Calculated properties

According to a mean-field microkinetic model on rev-vdW-DF2 (worse than guessing on published processes), thermal ALD of NbSi2 on Si-terminated NbSi2(10-12) from NbCp(CO)4, then SiH2Cl2 (doses: 10 Pa for 2 s then 100 Pa for 10 s, with 5 s purges) (remark: this model missed its lab check; the model has no sink for the precursor's carbon, so any that stays limits growth; some by-products' volatility is assumed; saturation is unsure, as dense layers rebuild the surface; no growth of NbSi2; that may be false, as this functional puts deposition too far uphill) has a net number of Nb atoms deposited per unit area per cycle at 200 °C of 0.00 atoms/nm² and a net number of Si atoms deposited per unit area per cycle at 200 °C of 0.00 atoms/nm².